Formula; Symmetry; Theory; Maximum polar-mode LO frequency ω_LO [cm⁻¹]
Sr2Cu2US5; C2/m; r²SCAN and HSE06; 346
CaAl12O19; P63mc; DFT-r2SCAN; 923
WSb2O6; P-1; DFT-r2SCAN; 950
LaYO2Te; I4mm; DFT-r2SCAN; 543